{"formula": "B1 SSc", "xc": "DFT-r2SCAN", "density of states within about 0.2 eV of the Fermi level [states/eV per atom]": 0.519, "mean Fermi velocity [10⁵ m/s]": 7.454}
{"formula": "Hg3Mg2STe4", "sg": "#8", "xc": "SCAN", "mean electron mass [electron masses]": 0.05}
{"formula": "cubic BP", "case": "under uniaxial strain of +1.5% in the [111] direction", "xc": "DFT-PBE", "energy relative to the unstrained cell [meV/atom]": 3.235, "uniaxial stress, positive in tension [GPa]": 5.810}
{"formula": "Si6GeSn5", "sg": "Cm", "case": "+2.25% shear strain between [010] and [001]", "xc": "PBE+D3(BJ)", "calculated band gap [eV]": 0.0}
{"formula": "FeMoSn", "sg": "#194", "xc": "SCAN", "density of states within about 0.2 eV of the Fermi level [states/eV per atom]": 0.498, "largest spin moment on one atom [μB]": 2.645}
{"formula": "C2NbSi", "sg": "#156", "xc": "DFT-PBE", "remark": "doubtful: it includes the strain energy of another functional's geometry", "energy of formation [eV per atom]": 0.1}
{"formula": "BClCu4N2", "sg": "#123", "xc": "DFT-PBEsol", "energy of formation [eV per atom]": 0.1}
{"formula": "HfPtS2Se2", "sg": "#44", "xc": "MACE-MPA-0 (machine-learned potential)", "volume [Å³ per atom]": 23}
{"formula": "NaAs", "sg": "P4/mmm", "xc": "DFT-PBEsol", "volume [Å³ per atom]": 20}
{"formula": "α-GeTe", "sg": "#160", "xc": "MACE-MPA-0 (machine-learned potential)", "remark": "doubtful: it includes the strain energy of another functional's geometry", "energy of formation [eV per atom]": -0.1, "expt.": "formation enthalpy = -7.8 kcal/mol (298 K)"}
{"formula": "Na2O2Pb", "sg": "#15", "xc": "rSCAN", "mean electron mass [electron masses]": 0.77}
{"formula": "AlLaLu2O6", "sg": "#38", "xc": "SCAN", "remark": "doubtful: it includes the strain energy of another functional's geometry", "energy of formation [eV per atom]": -3.6}